Simulation summary

formula  space group  theory  remark  ScNb8–ScTa8 mixing energy (I4/mmm endmembers as reference) [meV per atom]
ScTa3Nb5  Imm2  r2SCAN+D3(BJ)+SOC  doubtful: it includes the strain energy of another functional's geometry  1.297